revPBE predicts that a (112̄0)-oriented Zr₂Rh₂BiSb surface [R3m] (9.0-Å-thick slab) has an E_vac − E_VBM of 3.86 eV.
PET-MAD-S 1.6 (machine-learned potential) predicts that YSc₂InN₄ [I4/mmm] has an E_form of -1.54 eV atom⁻¹.